potassium tetrachloroplumbate(II) (K2PbCl4) (space group C2/m) by PBEsol -> average distance from the K site to its 7 nearest neighbors 3.207 angstrom